First-principles data

r²SCAN on HSE06 geometries run on monoclinic ZrO2 (P21/c), Ga on Zr's site next to Sc on Zr's site, charge -1, spin 1/2, about C1 symmetry, nucleus: Zr with 7 O at 2.05 to 2.28 Å, 2.28 Å from the atom with the most spin (remark: this charge is never the stable one; the isotropic part is numerically unsure by about 3 MHz; the isotropic part lacks core polarization; in a test radical the isotropic part was over 25% off the all-electron value) finished: a_iso(⁹¹Zr) = 9.88 MHz